First-principles data

rhombohedral Ti3Co4Cu [R-3m, No. 166] / DFT-r2SCAN / per-atom electron population of the occupied Ti(3d) states: 3.0 / occupied Ti 3d band center relative to the Fermi level: -2.37 eV / per-atom electron population of the occupied Co(3d) states: 7.9 / occupied Co 3d band center relative to the Fermi level: -2.32 eV / per-atom electron population of the occupied Cu(3d) states: 9.7 / occupied Cu 3d band center relative to the Fermi level: -3.03 eV